Rh(CH2CHCHCH2)Cp adsorbed on Rh(111) precovered with 12.7 H per nm², 1.57 nm² cell by optB88-vdW//rev-vdW-DF2 (remark: the same calculation in rev-vdW-DF2 missed its lab check on clean surfaces) -> formation energy (against Rh(CH2CHCHCH2)Cp(g)) -1.96 eV, ΔE_ads relative to the clean surface (positive = weaker adsorption) 0.84 eV
atomic H adsorbed on Si-terminated C54-TiSi2(111) precovered with 1.7 C6H6 per nm², 1.82 nm² cell by RPBE//rev-vdW-DF2 (remark: the same calculation in rev-vdW-DF2 missed its lab check on clean surfaces) -> formation energy with H2(g) as the reference state -0.19 eV
H_i near the interfaces of HfO2 with a SiO2 interlayer on Si(001), 2.0 Å into the amorphous HfO2 from interface 3, the second interface of SiO2 with HfO2, bonded to 1 O at charge +1, bonded to 2 Hf at charge -1, Fermi level at the VBM of Si, against H2 molecules by HISS (remark: one site in one model; not checked against measurements) -> ΔE_f, charge state +1 -0.24 eV
N-on-O substitutional defect near the amorphous Al2O3/amorphous InGa3Zn2O8 heterointerface, 0.7 Å into the amorphous Al2O3 from interface 1, at a site bonded to 3 Al, Fermi level at the VBM of amorphous InGa3Zn2O8, against N2 molecules and O2 molecules by HSE06 (remark: one site in one model; not checked against measurements) -> ΔE_f, charge state 0 5.22 eV, ΔE_f, charge state -1 7.35 eV